DFT results

Formula, System, Method, Remark, Result
a-SiO₂ surface at a coverage of 4.1 F nm⁻², "etch step (*O)SiF3 + COF2(g) → *OCOF + SiF4(g) (COF2 breaking the last Si-O back bond; once the site has reacted with 1 HF), four-coordinate Si site, Si-F = 1.56/1.57/1.57 Å and Si-O = 1.61 Å in the initial state, 1.61 Å bond dissociates, 1.45 nm² periodic cell", transition-state theory on rev-vdW-DF2//r2SCAN+rVV10, "r2SCAN+rVV10 missed its lab check on barriers; one patch of a glass that a learned potential made; one site of one small amorphous model; the surface is metastable, as it has a lower form", "log10 of the rate of passage through the TS in s⁻¹ per free site from the gas-phase reactant at 1 Torr and 25 °C -19.1; log10 of the rate of passage through the TS in s⁻¹ per free site from the gas-phase reactant at 1 Torr and 250 °C -10.9; log10 of the rate of passage through the TS in s⁻¹ per free site from the gas-phase reactant at 1 Torr and 600 °C -6.3; log10 of the forward rate constant (s⁻¹) at 25 °C, starting from the adsorbed reactant -11.1; log10 of the forward rate constant (s⁻¹) at 250 °C, starting from the adsorbed reactant -2.0"
Ru(0001) (clean surface), "reaction NiCp2 → Ni(C5H5)* + C5H5* (NiCp2 = bis(cyclopentadienyl)nickel), 1.01 nm² surface unit cell", RPBE//r2SCAN+rVV10, not checked against measurements, "ΔEr for forming the adsorbed products from the non-interacting reactants, with the surface annealed -1.28 eV"
single Ti adatom on the Cu(111) surface, -, transition-state theory on r2SCAN+rVV10, "this method missed its lab check on barriers; only a scale, as the barrier is under 3 kT", hopping rate per path in the easiest direction at 25 °C 1.2e+12 s⁻¹; hopping rate per path in the easiest direction at 100 °C 1.3e+12 s⁻¹; hopping rate per path in the easiest direction at 250 °C 1.4e+12 s⁻¹; hopping rate per path in the easiest direction at 400 °C 1.4e+12 s⁻¹
amorphous phase of Y₂Si₂O₇, "reaction Si-O + H2O → Si-OH + H-O of one molecule with one Si-O bond, at a representative 1.66 Å Si–O bond, with the attacked Si coordinated by 4 O, and the leaving O by 1 Si and 2 Y at 99° and 126° to that bond", transition-state theory on r2SCAN+rVV10, "not checked against measurements; a learned potential made the glass; other bonds change too; the search is unsure in glasses with a metal; includes the molecule's move from another atom, where it may react more easily; rough, as the saddle's unstable mode wasn't resolved; a higher saddle may lie on the way; no tunnelling or back reaction", log10 of the rate constant in s⁻¹ from the pre-reaction complex at 400 °C 8.1; log10 of the rate constant in s⁻¹ from the pre-reaction complex at 900 °C 10.3